r²SCAN, against HSE06's band edges predicts that interstitial O in La2Ti2O7 [P21] has a donor ionization energy of 3.44 eV, an acceptor transition level relative to the valence band maximum of 2.52 eV and a deepest defect level measured from the nearest band edge of 1.97 eV. r²SCAN+rVV10, against HSE06's band edges predicts that a $\mathrm{Co_{i}}$ center in alacranite (As$_{8}$S$_{9}$) [P2/c] has a donor ionization energy of 1.34 eV, an acceptor transition level relative to the valence band maximum of 1.88 eV and a deepest defect level measured from the nearest band edge of 1.06 eV. r²SCAN, against HSE06's band edges predicts that Li on Mg's site in Bi2Mg4O9 [P-3c1] has a donor ionization energy of 1.79 eV, a deepest defect level measured from the nearest band edge of 1.08 eV and a dopant acceptor level above the VBM of 1.08 eV. r²SCAN, against HSE06's band edges predicts that a $\mathrm{Sc_{Ti}}$ center in wurtzite-derived zinc titanium nitride has a donor ionization energy of 3.04 eV, an acceptor transition level relative to the valence band maximum of 0.51 eV and a deepest defect level measured from the nearest band edge of 0.51 eV. a hydrogen-like model (on r²SCAN's band mass) predicts that a $\mathrm{Mg_{i}}$ center in germanium (remark: a hydrogen-like estimate) has a donor ionization energy of 0.01 eV and a deepest defect level measured from the nearest band edge of 0.02 eV. a hydrogen-like model (on r²SCAN+rVV10's band mass) predicts that a $\mathrm{Li_{i}}$ center in BeHg$_{4}$Se$_{5}$ [I-4] (remark: a hydrogen-like estimate) has a donor ionization energy of 0.00 eV and a deepest defect level measured from the nearest band edge of 0.00 eV. a hydrogen-like model (on r²SCAN's band mass) predicts that a $\mathrm{Mg_{i}}$ center in palladium diselenide [C2/c] (remark: a hydrogen-like estimate) has a donor ionization energy of 0.01 eV and a deepest defect level measured from the nearest band edge of 0.02 eV. r²SCAN, against HSE06's band edges gives a $\mathrm{Ag_{In}}$ center in Ga$_{3}$InN$_{4}$ [Cm] a donor ionization energy of 1.63 eV, an acceptor transition level relative to the valence band maximum of 1.31 eV and a deepest defect level measured from the nearest band edge of 0.87 eV. r²SCAN, against HSE06's band edges gives a $\mathrm{Ti_{W}}$ center in W$_{4}$Sr$_{7}$O$_{19}$ [C2/m] a donor ionization energy of 2.85 eV, an acceptor transition level relative to the valence band maximum of 1.35 eV and a deepest defect level measured from the nearest band edge of 1.35 eV. r²SCAN, against HSE06's band edges predicts that a $\mathrm{Zn_{i}}$ center in beta-YPS [C2/m] has a donor ionization energy of 2.43 eV, an acceptor transition level relative to the valence band maximum of 5.98 eV and a deepest defect level measured from the nearest band edge of 2.43 eV. a hydrogen-like model (on r²SCAN+rVV10's band mass) gives interstitial Ga in In4As3P [Pmm2] (remark: a hydrogen-like estimate) a donor ionization energy of 0.00 eV. a hydrogen-like model (on r²SCAN's band mass) gives interstitial F in MgTa2N3 [P63/mcm] (remark: a hydrogen-like estimate) a donor ionization energy of 0.00 eV and a deepest defect level measured from the nearest band edge of 0.00 eV.